* (2×2) oxygen-covered Ru(0001) surface (¼ ML in threefold hcp sites), full inhibitor layer of aniline (bound by aniline → C6H6N* + ½ H2), in-plane cell area 1.76 nm², areal density of 4.0 molecules/nm²: r²SCAN+rVV10 (remark: some protons have moved) mean d(N-Ru) of the bonds to the surface 2.13 angstrom, mean d(C-Ru) of the bonds to the surface 2.50 angstrom, mean Bader charge summed over the atoms of a molecule's largest adsorbed fragment -0.33 e, change in the cell's dipole moment from the uninhibited surface (positive if its positive end points outward) 1.84 e Å